Computed values

## Rb4SnO3 [Pbca]
HSEsol results
net spin moment: 0.00 μ_B/atom

## Li2AuIn [F-43m]
DFT (r2SCAN) results
energy width ΔE of the transparent range above the lowest plasmon resonance: 0.00 eV
width of the hyperbolic energy window: 0.00 eV
chroma C*: 17
CIE 1976 lightness (L*): 94
a* value: -5
b* color value (+ yellow, − blue): 16

## telluronevskite (Bi3TeSe2)
hybrid DFT (HSE06) results
theoretical E_g: 0.00 eV

## InSe [I4/mmm]
r2SCAN+rVV10 results
D_calc: 6.52 g/cm3
formation energy ΔE_cp relative to the most competing phases: 41 meV/atom
atomisation energy per atom: 3.27 eV per atom
experimental value: InSe (rhombohedral, R3m): density 5.59 g/cm³

## LaInO [Cmcm]
hybrid DFT (HSE06) results
theoretical E_g: 0.00 eV

## Tm2MgC [R-3m]
DFT (r2SCAN) results
remark: 4f levels left out
theoretical E_g: 0.00 eV

## YCu3Se3 [R-3]
DFT (r2SCAN) results
remark: without LO-TO splitting
top zone-centre optical mode: 207 cm⁻¹

## Ru5Ir [P-62m]
r2SCAN+rVV10 results
net spin moment: 0.00 μ_B/atom

## Sc6Pd5 [Immm]
r2SCAN+DMFT at 600 K with a fixed double counting results
relative change in ρ at one-tenth of the assumed scattering rate: 88 %

## Bi2TeSe2 [Pnma]
DFT (r2SCAN) results
high-frequency dielectric constant ε_∞ (r2SCAN): 16.25

## MgHgTe2 [I-42d]
r2SCAN, on the structure from HSEsol, of the electrons alone, at long wavelengths results
index of refraction computed with r²SCAN: 2.750
Δn (r2SCAN): 0.024

## Na3HgF7 [Cm]
DFT (r2SCAN) results
shear modulus: 17 GPa
elastic modulus (E): 45 GPa

## AgZn2InS4 [I-4]
DFT (r2SCAN) results
high-frequency dielectric constant ε_∞ (r2SCAN): 5.97

## Sc6WO12 [R-3]
evGW0 results
theoretical E_g: 5.34 eV

## Tb4RuTe [Pnma]
hybrid DFT (HSE06) results
remark: 4f levels left out
theoretical E_g: 0.00 eV

## Sc4Ga4O11 [P1]
DFT (r2SCAN) results
r2SCAN phonon thermal conductivity in the a direction at 300 K from Boltzmann transport theory: 2.84 W m⁻¹ K⁻¹
κ_lat,b (300 K, BTE, r2SCAN): 2.99 W m⁻¹ K⁻¹
r2SCAN BTE lattice thermal conductivity along c at 300 K: 2.69 W m⁻¹ K⁻¹
thermal-conductivity-weighted median phonon mean free path at 300 K from r2SCAN BTE calculations: 17.6 nm
κ_L (avg., isotopically pure, 300 K, r2SCAN-BTE): 2.85 W m⁻¹ K⁻¹
four-phonon scattering fraction for heat-carrying modes at 300 K from the Boltzmann transport equation with r2SCAN: 10.9 %